crystal  space group  theory  result
Zr₄InSnC₂  P-6m2  r2SCAN meta-GGA  field gradient Vzz (C) 0.12 ×10²¹ V/m²; field gradient's asymmetry (C) 0.00
Li₅CrBr₂Cl₆  Cmmm  r²SCAN+U  field gradient Vzz (Cr) 0.29 ×10²¹ V/m²; field gradient's asymmetry (Cr) 0.74; quadrupole coupling size (Cr) 1.06 MHz; highest NQR line (Cr) 0.579 MHz; field gradient Vzz (Br) 19.7 ×10²¹ V/m²; field gradient's asymmetry (Br) 0.09